DFT results

Crystal & Case & Method & Remark & Result \\
\hline
Si(001)-(2×1) surface terminated with hydrogen except at the reaction site & band of the antisymmetric deformation of SiH3 bonded to Si (2 modes per cell) at the reacting site after the step Si2H6(g) → SiH3* + SiH3* (at the two atoms of one dimer (bare Si and bare C)), simulation cell of 2.4 nm² & PBEsol & not checked against measurements; the product may have lower forms & integrated IR absorption intensity per cell, polarised along the surface normal 3.3 km/mol \\
α-cristobalite SiO$_2$(101) surface with 4.9 single silanol groups per nm² & band of the O-H stretch of weakly hydrogen-bonded OH bonded to Si (the lower in wavenumber of 2 such; 2 modes per cell) at the reacting site before the step O-H* + HfI4 → O-HfI3* + HI, simulation cell of 1.6 nm² & PBEsol & not checked against measurements; rough, from few k-points & total in-plane IR intensity per cell (both components added) 1100 km/mol \\
Si$_3$N$_4$ (amorphous, surface NH$_2$: 4.3 nm⁻², surface NH: 4.3 nm⁻²) & band of the symmetric N-C stretch of CH3 bonded to N (mixed with the rock of CH3 bonded to N; the higher in wavenumber of 2 such; 2 modes per cell) at the reacting site after the step N-H* + Hf(NMe2)4 → N-Hf(NMe2)3* + HNMe2, simulation cell of 1.2 nm² & PBEsol & not checked against measurements; one small patch, and a learned potential made the glass; the product may have lower forms & integrated IR absorption intensity per cell, polarised along the surface normal 46 km/mol \\
hydroxylated monoclinic HfO$_2$(-111) slab carrying 2.3 bridging and 2.3 terminal OH groups per square nanometer & band of the O-H stretch of hydrogen-bonded OH bonded to two Hf (one mode per cell) at the reacting site before the step O-H* + AlEt3 → O-AlEt2* + C2H6, simulation cell of 1.3 nm² & PBEsol & not checked against measurements; rough, from few k-points & total in-plane IR intensity per cell (both components added) 2500 km/mol \\
bare Mo(110) & band of the torsion of CH3 bonded to three Mo (mixed with the rock of CH3 bonded to three Mo; one mode per cell) at the reacting site after the step AlMe3 → AlMe2* + Me*, 1.1 nm² cell & r²SCAN+rVV10 & not checked against measurements; the product may have lower forms & integrated IR absorption intensity per cell, polarised along the surface normal 0.0 km/mol \\
bare Ru(0001) & band of the up-and-down vibration of H bonded to three Ru (one mode per cell) at the reacting site after the step Et* → CH2=CH2* + H* (earlier: Et is adsorbed alone), 1.0 nm² cell & r²SCAN+rVV10 & not checked against measurements; the product may have lower forms & integrated IR absorption intensity per cell, polarised along the surface normal 0.1 km/mol \\
OH-terminated amorphous InGaZnO$_4$ (6.9 OH nm⁻²) & band of the W-O stretch of OH bonded to Ga and W (mixed with the bend of OH bonded to Ga and In; one mode per cell) at the reacting site before the step O-H* + O-WF5* → (O)2WF4* + HF (earlier: WF6 binds at O-H and loses F as HF), simulation cell of 1.2 nm² & r²SCAN+rVV10 & not checked against measurements; one small patch, and a learned potential made the glass & integrated IR absorption intensity per cell, polarised along the surface normal 6.1 km/mol \\
Si$_{0.5}$Ge$_{0.5}$(100) with OH bonded to each dimer's Si and H bonded to its Ge, alternating from side to side along the dimer row & band of the antisymmetric Hf-Cl stretch of Cl bonded to Hf (mixed with the motion of the slab's own bonds; 2 modes per cell) at the reacting site after the step O-H* + HfCl4 → O-HfCl3* + HCl, simulation cell of 1.2 nm² & r²SCAN+rVV10 & not checked against measurements; one random arrangement of the alloy; the product may have lower forms; less sure, as it couples to atoms that were held & integrated IR absorption intensity per cell, polarised along the surface normal 23 km/mol \\